First-principles data

- wurtzite GaN (P6₃mc, No. 186): HSE06@PBE computed max. energy gap near EF 3.215 eV, computed gap between the highest occupied and lowest unoccupied levels 3.215 eV [observed: band gap = 3.4 eV (bulk)]
- LiMnO₂ (P2/c, No. 13), neutral Li self-interstitial (Liᵢ), periodic cell with 32 atoms: GGA-PBE computed max. energy gap near EF 0.961 eV, computed gap between the highest occupied and lowest unoccupied levels 0.000 eV
- SnSi₄C₅ (R3m, No. 160), N replacing C (NC) (site 3 of 5), N doping level: 5%: GGA-PBE computed max. energy gap near EF 0.915 eV, computed gap between the highest occupied and lowest unoccupied levels 0.000 eV
- ZrPtGe (F4̄3m, No. 216), Ag replacing Pt (AgPt), on 1 of 8 sublattice sites: HSE computed max. energy gap near EF 1.309 eV, computed gap between the highest occupied and lowest unoccupied levels 0.000 eV
- willemite-II Si₃N₄, O replacing N (ON), O doping level: 12.5%: GGA-PBEsol computed max. energy gap near EF 3.101 eV, computed gap between the highest occupied and lowest unoccupied levels 0.000 eV [observed: undoped Si3N4 (amorphous): band gap = 5.0 eV (approximate value)]
- Y₂TaNbO₈ (C2, No. 5): HSE06@PBE computed max. energy gap near EF 5.689 eV, computed gap between the highest occupied and lowest unoccupied levels 5.689 eV
- AlGaN2 (P-4m2): r²SCAN+D3(BJ)-ATM computed max. energy gap near EF 3.307 eV, computed gap between the highest occupied and lowest unoccupied levels 3.307 eV
- Ga₅InN₆ (P3m1, No. 156): r²SCAN+rVV10 computed max. energy gap near EF 1.173 eV, computed gap between the highest occupied and lowest unoccupied levels 1.173 eV
- GaAl₂InO₆ (R3, No. 146): HSE06@PBE computed max. energy gap near EF 4.944 eV, computed gap between the highest occupied and lowest unoccupied levels 4.944 eV
- GeAs, Al replacing Ge (AlGe) (site 3 of 3) in a sheet, Al doping level: 8.33%: r²SCAN computed max. energy gap near EF 1.738 eV, computed gap between the highest occupied and lowest unoccupied levels 0.000 eV
- anatase-type ZrO2 (I41/amd): PBE0@PBE computed max. energy gap near EF 6.619 eV, computed gap between the highest occupied and lowest unoccupied levels 6.619 eV [observed: ZrO2 (phase not stated): band gap = 5.8 eV (gate oxide)]
- MoWTe4 (P-1), neutral Te vacancy (site 1 of 4), 24-atom cell: PBEsol0 computed max. energy gap near EF 1.479 eV, computed gap between the highest occupied and lowest unoccupied levels 1.479 eV
- HfSn₃O₈ (C222, No. 21), Si replacing Sn (SiSn) (site 2 of 2), on 1 of 12 sublattice sites: HSE06@PBE computed max. energy gap near EF 3.883 eV, computed gap between the highest occupied and lowest unoccupied levels 3.883 eV
- Ga₆P₅As (Cm, No. 8), Sn replacing Ga (SnGa) (site 5 of 6), on 1 of 18 sublattice sites: r²SCAN+D3(BJ)-ATM computed max. energy gap near EF 0.779 eV, computed gap between the highest occupied and lowest unoccupied levels 0.000 eV
- MgZn₅O₆ (P3m1, No. 156), neutral Zn monovacancy (VZn) (site 5 of 5), periodic cell with 36 atoms: HSE03 (remark: doubtful: the moment doesn't fit the electron count, so bands are partly filled on this k-mesh) computed max. energy gap near EF 1.949 eV, computed gap between the highest occupied and lowest unoccupied levels 0.000 eV, net spin magnetization integrated over the cell 1 μ_B, largest local spin magnetic moment μ_spin 0.405 μ_B
- SiGe (C2/c, No. 15): HSE computed max. energy gap near EF 1.223 eV, computed gap between the highest occupied and lowest unoccupied levels 1.223 eV [observed: Si0.5Ge0.5 (alloy, amorphous): optical gap = 1.45 eV (film, hydrogenated a-Si,Ge:H, about 50 at.% Ge, glow discharge, Tauc plot)]